Computed values

AlCuSe₂ (P4₂/m) was studied in DFT-r2SCAN (remark: without LO-TO splitting), where its highest Γ-point phonon frequency equals 434 cm⁻¹.
Within PET-MAD-S 1.6 (machine-learned potential), Sn₂CaSe₃ (P3̄m1) (remark: without LO-TO splitting) is found to have a highest Γ-point phonon frequency of 216 cm⁻¹.
Within DFT-PBEsol, B2PSb (R3m) (remark: without LO-TO splitting) is found to have a highest Γ-point phonon frequency of 777 cm⁻¹.
Cu4Zn2Sn2Se7S (P1) was studied in PET-MAD-S 1.6 (machine-learned potential) (remark: without LO-TO splitting), where its highest Γ-point phonon frequency equals 291 cm⁻¹.